{"formula": "Sr₄Te₂BrCl₃", "sg": "Cm", "xc": "r²SCAN+D3(BJ)", "remark": "doubtful", "mean electron mass [electron masses]": 0.52}
{"formula": "orthorhombic barium titanate", "case": "+3.38% shear strain between [100] and [001]", "xc": "DFT (PBEsol)", "theoretical band gap [eV]": 2.29, "experiment": "unstrained BaTiO3 (perovskite, P4mm): band gap 3.3 eV (approximate)"}
{"formula": "VB₃", "sg": "C2/m", "xc": "BEEF-vdW", "energy of formation [eV per atom]": -0.51}
{"formula": "IrPtCu₂", "sg": "P4mm", "xc": "r2SCAN meta-GGA", "density of states within about 0.2 eV of the Fermi level [states/eV per atom]": 0.936, "mean Fermi velocity [10⁵ m/s]": 3.336, "Drude plasma energy (mean over directions) [eV]": 5.594, "Drude plasma energy (in the basal plane) [eV]": 6.059, "Drude plasma energy (along c) [eV]": 4.522, "resistivity times mean free path, ρλ (mean over directions) [10⁻¹⁶ Ω m²]": 7.867}
{"formula": "CdHgZn₂Te₂Se₂", "sg": "Cm", "xc": "PET-OMat-S (machine-learned potential)", "volume [Å³ per atom]": 29.9}
{"formula": "La₂Pd₂Ge", "sg": "Immm", "xc": "OFR2", "volume [Å³ per atom]": 22.1}
{"formula": "RbAlPH", "sg": "P6₃mc", "case": "+3% biaxial strain in the (0001) plane, other dimensions held", "xc": "r2SCAN meta-GGA", "remark": "without LO-TO splitting", "top optical phonon [cm⁻¹]": 1678}
{"formula": "AgAu₂Cu₉", "sg": "P3̄m1", "xc": "r²SCAN+SOC", "density of states within about 0.4 eV of the Fermi level [states/eV per atom]": 0.259}